First-principles data

1. boron-doped wurtzite Al0.75Sc0.25N (4.17% of cation sites), zero stress, one Al34Sc12B2N48 special quasirandom structure (SQS), single-domain: r2SCAN+rVV10 (remark: not checked against measurements) stress-form piezoelectric constant (e33) 2.22 C m⁻², stress-form piezoelectric constant (e31) -0.66 C m⁻², stress-form piezoelectric constant (e15) -0.20 C m⁻², piezoelectric stress constant e31,f of a clamped thin film -1.84 C m⁻²
2. Hf0.5Zr0.5O2 in the polar orthorhombic Pca2_1 structure with La replacing 6.25% and Ce replacing 3.12% of the cations, charge-balanced by vacancies on 1.56% of the O sites, zero stress, single Zr15Hf14La2CeO63 SQS, single domain, axis 1 ∥ long axis, axis 3 ∥ P (fluorite reference): DFT-PBEsol (remark: not checked against measurements) stress-form piezoelectric constant (e33) -1.39 C m⁻², stress-form piezoelectric constant (e31) -1.15 C m⁻², stress-form piezoelectric constant (e32) -1.41 C m⁻², stress-form piezoelectric constant (e15) -0.18 C m⁻², stress-form piezoelectric constant (e24) 0.71 C m⁻²
3. lanthanum-doped wurtzite AlN (16.7% of cation sites), zero stress, one Al40La8N48 special quasirandom structure (SQS), single-domain: DFT-PBEsol (remark: not checked against measurements) stress-form piezoelectric constant (e33) 1.32 C m⁻², stress-form piezoelectric constant (e31) -0.64 C m⁻², stress-form piezoelectric constant (e15) -0.59 C m⁻², piezoelectric stress constant e31,f of a clamped thin film -1.12 C m⁻²
4. wurtzite Al0.67Sc0.33N with 2.08% Hf on the cation sublattice and 2.08% C on the anion sublattice, zero stress, one Al31Sc16HfCN47 special quasirandom structure (SQS), single-domain: DFT-HSE06 (remark: not checked against measurements) stress-form piezoelectric constant (e33) 2.77 C m⁻², stress-form piezoelectric constant (e31) -0.74 C m⁻², stress-form piezoelectric constant (e15) -0.20 C m⁻², piezoelectric stress constant e31,f of a clamped thin film -2.65 C m⁻²
5. wurtzite Zn0.67Mg0.33O doped with In (8.33% of cation sites), charge-compensated by cation vacancies (4.17% of cation sites), zero stress, one Zn26Mg16In4O48 special quasirandom structure (SQS), single-domain: r2SCAN+rVV10 (remark: not checked against measurements) stress-form piezoelectric constant (e33) 2.57 C m⁻², stress-form piezoelectric constant (e31) -0.55 C m⁻², stress-form piezoelectric constant (e15) -0.35 C m⁻², piezoelectric stress constant e31,f of a clamped thin film -3.19 C m⁻²
6. HfO2:(Al,V) in the polar Pca2₁ phase, on 3.12% and 3.12% of cation sites respectively, zero stress, single Hf30AlVO64 SQS, single domain, axis 1 ∥ long axis, axis 3 ∥ P (fluorite reference): r2SCAN+rVV10 (remark: not checked against measurements) stress-form piezoelectric constant (e33) -1.60 C m⁻², stress-form piezoelectric constant (e31) -2.56 C m⁻², stress-form piezoelectric constant (e32) -1.71 C m⁻², stress-form piezoelectric constant (e15) -0.48 C m⁻², stress-form piezoelectric constant (e24) 0.78 C m⁻²
7. wurtzite AlN with 8.33% Ca on the cation sublattice and 8.33% O on the anion sublattice, zero stress, one Al44Ca4N44O4 special quasirandom structure (SQS), single-domain: DFT-PBEsol (remark: not checked against measurements) stress-form piezoelectric constant (e33) 1.74 C m⁻², stress-form piezoelectric constant (e31) -0.68 C m⁻², stress-form piezoelectric constant (e15) -0.36 C m⁻², piezoelectric stress constant e31,f of a clamped thin film -1.33 C m⁻²
8. polar orthorhombic (Pca21) ZrO2 with Ti on 6.25% of the cation sites, (001) film at +1% biaxial strain, one quasi-random Zr30Ti2O64 cell, single domain, axis 1 the long one and 3 along the polarization as counted from fluorite: r2SCAN+rVV10 (remark: not checked against measurements) stress-form piezoelectric constant (e33) -2.24 C m⁻², stress-form piezoelectric constant (e31) -3.17 C m⁻², stress-form piezoelectric constant (e32) -2.47 C m⁻², stress-form piezoelectric constant (e15) -0.54 C m⁻², stress-form piezoelectric constant (e24) 0.64 C m⁻²
9. polar Pca2₁ Hf0.5Zr0.5O2 containing Y on 6.25% of cation sites together with compensating O-site vacancies on 1.56% of O sites, zero stress, single Hf15Zr15Y2O63 SQS, single domain, axis 1 ∥ long axis, axis 3 ∥ P (fluorite reference): DFT-r2SCAN (remark: not checked against measurements) stress-form piezoelectric constant (e33) -1.25 C m⁻², stress-form piezoelectric constant (e31) -1.53 C m⁻², stress-form piezoelectric constant (e32) -1.55 C m⁻², stress-form piezoelectric constant (e15) -0.24 C m⁻², stress-form piezoelectric constant (e24) 0.64 C m⁻²
10. wurtzite AlN with Sc on 41.7% of the cation sites, (0001) film at +1% biaxial strain, one quasi-random Al28Sc20N48 cell, single domain: DFT-r2SCAN (remark: not checked against measurements; functionals disagree widely) stress-form piezoelectric constant (e33) 3.20 C m⁻²
11. lutetium-doped wurtzite GaN (33.3% of cation sites), (0001) film, biaxial strain ε = 0%, one Ga32Lu16N48 quasirandom cell, no domain walls: DFT-r2SCAN (remark: not checked against measurements) stress-form piezoelectric constant (e33) 1.66 C m⁻², stress-form piezoelectric constant (e31) -0.55 C m⁻², stress-form piezoelectric constant (e15) -0.27 C m⁻², piezoelectric stress constant e31,f of a clamped thin film -1.42 C m⁻²
12. boron-doped wurtzite Al0.67Sc0.33N (8.33% of cation sites), (0001) film, biaxial strain ε = -1%, one Al28Sc16B4N48 quasirandom cell, no domain walls: r2SCAN+rVV10 (remark: not checked against measurements) stress-form piezoelectric constant (e33) 1.77 C m⁻², stress-form piezoelectric constant (e31) -0.80 C m⁻², stress-form piezoelectric constant (e15) -0.33 C m⁻², piezoelectric stress constant e31,f of a clamped thin film -1.86 C m⁻²
13. lanthanum-doped wurtzite AlN (16.7% of cation sites), (0001) film, biaxial strain ε = 0%, one Al40La8N48 quasirandom cell, no domain walls: DFT-r2SCAN (remark: not checked against measurements) stress-form piezoelectric constant (e33) 1.11 C m⁻², stress-form piezoelectric constant (e31) -0.57 C m⁻², stress-form piezoelectric constant (e15) -0.54 C m⁻², piezoelectric stress constant e31,f of a clamped thin film -0.94 C m⁻²
14. polar orthorhombic (Pca21) ZrO2 with Y on 6.25% of the cation sites, compensating vacancies on 1.56% of the O sites and uncompensated vacancies on 3.12% of the O sites, stress-free, one quasi-random Zr30Y2O61 cell, single domain, axis 1 the long one and 3 along the polarization as counted from fluorite: DFT-HSE06 (remark: not checked against measurements) stress-form piezoelectric constant (e33) -1.37 C m⁻², stress-form piezoelectric constant (e31) -1.29 C m⁻², stress-form piezoelectric constant (e32) -1.43 C m⁻², stress-form piezoelectric constant (e15) -0.18 C m⁻², stress-form piezoelectric constant (e24) 0.64 C m⁻²
15. Pca2₁ HfO2 with 6.25% Ce on the cation sites, (001) layer strained biaxially by +2%, random alloy modelled by a single Hf30Ce2O64 SQS, no domain walls, long axis as 1 and polarization direction as 3, fluorite taken as the nonpolar reference: r2SCAN+rVV10 (remark: not checked against measurements) stress-form piezoelectric constant (e33) -2.13 C m⁻², stress-form piezoelectric constant (e31) -2.88 C m⁻², stress-form piezoelectric constant (e32) -1.81 C m⁻², stress-form piezoelectric constant (e15) -0.53 C m⁻², stress-form piezoelectric constant (e24) 0.44 C m⁻²
16. polar Pca2₁ ZrO2 containing Ga on 6.25% of cation sites together with compensating O-site vacancies on 1.56% of O sites, (001) layer strained biaxially by -3%, random alloy modelled by a single Zr30Ga2O63 SQS, no domain walls, long axis as 1 and polarization direction as 3, fluorite taken as the nonpolar reference: DFT-PBEsol (remark: not checked against measurements; functionals disagree widely) stress-form piezoelectric constant (e33) 0.05 C m⁻²